First-principles data

| crystal | system | theory | remark | result |
|---|---|---|---|---|
| (112̄0)-plane 180° domain wall of wz-AgI | armchair domain wall between opposite polarities, -3% biaxial strain transverse to the polar axis | LDA on r2SCAN+rVV10 geometries | not checked against measurements; the cell's two walls may interact; a lower form on the path isn't counted | wall energy 8.9 mJ/m²; barrier for the whole wall to move one step 58.9 mJ/m² |
| 180° domain wall on the (100) plane of Pca2_1 Hf₀.₅Zr₀.₅O₂ | with the tetragonal pattern reversed and the polar layers in register, cations ordered in planes that alternate along c, at +2% biaxial strain across the polar axis | HSE06 on r2SCAN+rVV10 geometries | not checked against measurements | wall energy 406.8 mJ/m²; barrier for the whole wall to move one step (with oxygen crossing the cation plane) 25.4 mJ/m² |
| (213̄0)-plane 180° domain wall of wz-Zn₀.₅₈₃Mg₀.₄₁₇O | kinked IDB*, kink spacing 2½ cells, migrating by kink motion, single random configuration of 216 sites | r2SCAN+rVV10 | not checked against measurements | wall energy 185 mJ/m² |
| (112̄0)-plane 180° domain wall of wz-GaN | armchair domain wall between opposite polarities, +4% biaxial strain transverse to the polar axis | r2SCAN+rVV10 | not checked against measurements | wall energy 308.4 mJ/m²; barrier for the whole wall to move one step 240.5 mJ/m²; field that removes the barrier for the whole wall to move at 0 K 22 MV/cm; change in polarization across the wall 240.5 μC/cm² |